Computed values

| compound | system | theory | remark | result |
|---|---|---|---|---|
| gaseous Ta(NtBu)(NEtMe)2 | name: (tert-butylimido)bis(ethylmethylamido)tantalum | r2SCAN-D4//ωB97X-D3(BJ) | not checked against measurements | ionization energy without geometry relaxation 6.29 eV; adiabatic ionization energy (rearranged cation) 5.55 eV; VEA 0.32 eV; electron affinity (adiabatic) 0.43 eV; VDE (anion) 0.45 eV |
| gaseous RhH(CO)3 | name: tricarbonylhydridorhodium | ωB97M-V//ωB97X-D3(BJ) | not checked against measurements | ionization energy without geometry relaxation 8.47 eV; adiabatic IE 8.19 eV; VEA 0.80 eV; electron affinity (adiabatic) 1.00 eV; VDE (anion) 2.03 eV |
| gaseous GaBr3(NHMe2) | name: tribromo(dimethylamine)gallium | B2GP-PLYP-D3(BJ)//ωB97X-D3(BJ) | not checked against measurements | ionization energy without geometry relaxation 9.89 eV; adiabatic IE 9.26 eV; electron affinity (adiabatic) 0.78 eV; VDE (anion) 2.35 eV |
| gaseous GeMe2(NH2) | name: amidodimethylgermanium | r2SCAN-D4//ωB97X-D3(BJ) | not checked against measurements | ionization energy without geometry relaxation 7.01 eV; adiabatic IE 6.04 eV; VEA 0.38 eV; electron affinity (adiabatic) 1.11 eV; VDE (anion) 1.84 eV |
| gaseous Co(EtCp)H | name: (ethylcyclopentadienyl)hydridocobalt | PBE0-D3(BJ)//ωB97X-D3(BJ) | not checked against measurements | ionization energy without geometry relaxation 8.00 eV; adiabatic ionization energy (rearranged cation) 7.24 eV; VEA 0.75 eV; electron affinity (adiabatic) 0.94 eV; VDE (anion) 0.98 eV |
| gaseous ZrH3 | name: zirconium trihydride | r2SCAN-D4//ωB97X-D3(BJ) | not checked against measurements | ionization energy without geometry relaxation 7.70 eV; adiabatic IE 7.51 eV; VEA 0.65 eV |
| gaseous W(OMe)2 | name: dimethoxotungsten | B2GP-PLYP-D3(BJ)//ωB97X-D3(BJ) | not checked against measurements; a ground state's spin is unsure | ionization energy without geometry relaxation 6.56 eV; adiabatic IE 6.52 eV |
| gaseous TaCl | name: tantalum monochloride | B2GP-PLYP-D3(BJ)//ωB97X-D3(BJ) | not checked against measurements; includes a large, rough spin-orbit shift; a ground state's spin is unsure; spin-contaminated | ionization energy without geometry relaxation 7.49 eV; adiabatic IE 7.42 eV |